DFT results

With SevenNet-l3i5 (machine-learned potential), we obtain for monoclinic Ru₃CoNi₄ (space group P2/m) a bulk modulus of 247 GPa. With PET-OMat-S (machine-learned potential), we obtain for rhombohedral GeC (germanium carbide) (space group R3̄m) (fixed SiC cell) a bulk modulus of 229 GPa. Calculations on cubic FeCo₃ (space group Pm3̄m) with PET-OMat-S (machine-learned potential) yield a bulk modulus of 183 GPa. Calculations on trigonal AgNaClBr (space group P3m1) with PET-OMat-S (machine-learned potential) yield a bulk modulus of 20 GPa. With SevenNet-0 (machine-learned potential), we obtain for tetragonal La₂MoFeGe₂ (space group P4̄m2) (remark: doubtful: it relaxed to a cell whose proportions differ from the given one's by over 8%) a bulk modulus of 61 GPa. With PET-MAD-S 1.6 (machine-learned potential), we obtain for monoclinic ordered Si₂.₅Ge₀.₅P₄ (space group Cc) a bulk modulus of 63 GPa. Experiment gives Si (Fd-3m) a bulk modulus of 97.9 GPa (diamond anvil XRD). With GGA-PBE, we obtain for hexagonal diamond silicon (space group P6₃/mmc) a bulk modulus of 89 GPa. With PET-OMAD-S (machine-learned potential), we obtain for orthorhombic ordered In₀.₅Al₀.₅As₀.₅Sb₀.₅ (space group Pmm2) a bulk modulus of 52 GPa. With GGA-PBEsol, we obtain for B2 rhodium aluminide a bulk modulus of 209 GPa. Calculations on IrAl2 (space group P4/mmm) with revPBE yield a bulk modulus of 146 GPa. With MACE-MPA-0 (machine-learned potential), we obtain for tetragonal Ba₃TaHf₂O₉ (space group P4/mmm) a bulk modulus of 159 GPa. Calculations on rhombohedral BiSb₃S₆ (space group R3m) with LDA yield a bulk modulus of 49 GPa. In experiments on ZnTe (F-43m), the bulk modulus is 50 GPa. With PBE+D3, we obtain for wurtzite zinc telluride (space group P6₃mc) a bulk modulus of 49 GPa. Calculations on monoclinic AuAgSb₃ (space group C2) with MACE-MPA-0 (machine-learned potential) yield a bulk modulus of 60 GPa. With PET-OMat-S (machine-learned potential), we obtain for monoclinic ordered CoAgIn₁.₅Al₁.₅ (space group Pm) a bulk modulus of 85 GPa. Calculations on hexagonal TiMoSi (space group P6̄2m) with PET-OMat-S (machine-learned potential) yield a bulk modulus of 184 GPa. With PET-OMat-S (machine-learned potential), we obtain for monoclinic Lu₂Ru₃Fe₃Si₄ (space group P2/m) a bulk modulus of 160 GPa. Calculations on trigonal ordered ZnS₀.₅Se₀.₂₅Te₀.₂₅ (space group P3m1) with Stillinger-Weber (force field) yield a bulk modulus of 95 GPa. With MACE-MPA-0 (machine-learned potential), we obtain for hexagonal WTaCo₆ (space group P6̄m2) a bulk modulus of 244 GPa. Calculations on monoclinic WTi₃Si₄ (space group Pm) with MACE-MPA-0 (machine-learned potential) yield a bulk modulus of 163 GPa. Calculations on SnSiO4 (space group C2221) with GGA-PBE yield a bulk modulus of 13 GPa. With PET-OMat-S (machine-learned potential), we obtain for monoclinic Ga₆PAs₂Sb₃ (space group Pm) a bulk modulus of 52 GPa. In experiments on Sn3N4 (γ, spinel, Fd-3m), the bulk modulus is 149 GPa (equation of state). Calculations on beta-tin nitride with LDA yield a bulk modulus of 130 GPa. Calculations on rhombohedral ordered CsCl₀.₅Br₀.₅ (space group R3̄m) with GGA-PBE yield a bulk modulus of 11 GPa.